1. Ni5GeO10B2 (space group Pmc2_1): r2SCAN+U (remark: the magnetic order is undecided) total magnetic moment per atom 0.1 Bohr magnetons per atom